Computed values

rev-vdW-DF2 predicts that PtMoS4 (C2/m) has an E_f of -0.47 eV per atom.

r²SCAN gives Mg2Sc2MnS6 (C2/m) an E_f of -1.80 eV per atom.

TM predicts that Pb₃MoO₆ (C2/m) (remark: doubtful: it includes the strain energy of another functional's geometry) has an E_f of -1.51 eV per atom.

Experiment gives HfB2 (P6/mmm) a formation enthalpy of -1.16 eV/atom (298 K). RPA@r2SCAN predicts that hexagonal hafnium diboride has an E_f of -1.03 eV per atom.

GGA-PBEsol gives B₇NP₆ (R3m) an E_f of -0.36 eV per atom.

BEEF-vdW gives Mo4Ag (I4/m) an E_f of 0.38 eV per atom.

BLYP gives Sc₄AlSiNO₈ (P2₁/c) (remark: doubtful: it includes the strain energy of another functional's geometry) an E_f of -3.38 eV per atom.

vdW-DF2 gives Sr₃VN₃ (Cmcm) an E_f of -1.13 eV per atom.

RPA@r2SCAN predicts that SrRuFeP₂ (I4̄m2) has an E_f of -0.80 eV per atom.

WC predicts that LuAgO2 (P63/mmc) has an E_f of -2.27 eV per atom.

r²SCAN gives AgCo₂SbTe₄ (I4̄2m) (remark: doubtful: two programs disagree under PBEsol) an E_f of 0.15 eV per atom.

mBEEF predicts that Ti₆N₆TeS₂ (P3̄1m) has an E_f of -1.34 eV per atom.